First-principles data

SevenNet-0 (machine-learned potential) run on nickel aluminum arsenide Ni4AlAs3 (space group #187), Ge-on-Al substitution, 1-in-4 replacement finished: substitution energy = 0.34 eV
DFT-PBEsol run on Ga4As3P (space group #215), Sb-on-P substitution, 1-in-4 replacement (remark: doubtful) finished: substitution energy = 0.66 eV
DFT-PBE run on indium aluminum nitride In5AlN6 (space group #156), As-on-N substitution (site 4 of 6), 1-in-24 replacement (remark: doubtful) finished: substitution energy = 1.47 eV
DFT-PBEsol run on In2PSb (space group #160), As-on-P substitution, 1-in-7 replacement (remark: doubtful: it includes the strain energy of another functional's geometry) finished: substitution energy = -0.05 eV
WC run on strontium cadmium fluoride SrCdF4 (space group #166), Ag-on-Sr substitution, 1-in-4 replacement (remark: doubtful) finished: substitution energy = 9.30 eV
DFT-PBEsol run on In2Ga2AlP5 (space group Cm), Mg substituting for In (site 1 of 2), 1 in 6 finished: substitution energy = 0.13 eV
DFT (r2SCAN) run on CdZnSSe (space group P3m1), Cl substituting for S, 1 in 9 finished: substitution energy = 0.99 eV
PET-OMat-S (machine-learned potential) run on YScSi2O7 (space group #5), Sb-on-Si substitution, 1-in-6 replacement finished: substitution energy = 6.37 eV
AM05 run on Ge4TeSe3 (space group #160), Bi-on-Te substitution, 1-in-4 replacement (remark: doubtful: it includes the strain energy of another functional's geometry) finished: substitution energy = 0.99 eV
DFT (r2SCAN) run on Pb2SeTe (space group #2), As-on-Se substitution, 1-in-8 replacement (remark: doubtful: the cells may differ in a second way, such as a distortion that only some of them made, so their differences needn't come from the stated change) finished: substitution energy = 1.69 eV
rev-vdW-DF2 run on niobium molybdenum selenide NbMoSe4 (space group #187), S-on-Se substitution (next to 3 Nb), 1-in-16 replacement finished: substitution energy = -0.59 eV
DFT-PBE run on tungsten molybdenum nitride WMoN2 (space group #194), Ti-on-W substitution, 1-in-8 replacement (remark: doubtful: it includes the strain energy of another functional's geometry) finished: substitution energy = -3.58 eV